{"formula": "monoclinic Ir2Ga", "sg": "P2/m, #10", "case": "neutral Vac_Ga, 24-atom simulation cell, Ga-rich chemical potentials", "xc": "DFT-HSE06", "remark": "doubtful: it includes the strain energy of another functional's geometry", "formation energy [eV]": 3.2}
{"formula": "monoclinic ordered Sc0.5In0.5N", "sg": "C2/c, #15", "case": "O_N (next to 3 In and 3 Sc), 1 of 16 replaced", "xc": "r2SCAN+D3(BJ)", "ΔE_sub [eV]": -1.9}
{"formula": "cubic HfCu2In", "sg": "Fm-3m, #225", "case": "(110) slab, d_slab = 8.9 Å", "xc": "DFT-PBEsol", "calculated band gap [eV]": 0.0}
{"formula": "monoclinic PtS2O8", "sg": "C2/m, #12", "case": "neutral Cu_i, pure-element reservoirs, 33-atom supercell", "xc": "MACE-MPA-0+D3(BJ) (machine-learned potential)", "formation energy [eV]": -0.2}
{"formula": "trigonal SrCu2Se2", "sg": "P-3m1, #164", "case": "(11-20) slab, d_slab = 6.2 Å", "xc": "HISS", "calculated Eg^dir [eV]": 2.258}
{"formula": "tetragonal Mg2NbPd3", "sg": "P4/mmm, #123", "case": "(110) slab, d_slab = 8.2 Å", "xc": "DFT-r2SCAN", "surface energy σ [J m⁻²]": 1.6}
{"formula": "tetragonal ordered Al0.5In0.25Ga0.25N", "sg": "I-4, #82", "xc": "vdW-DF3-opt1", "ΔE_mix vs. I-42m In3GaN4 and I-42m Al3GaN4 [meV per atom]": 17.63}
{"formula": "monoclinic Bi3GaO6", "sg": "P21/c, #14", "xc": "DFT-HSE06", "calculated band gap [eV]": 3.1}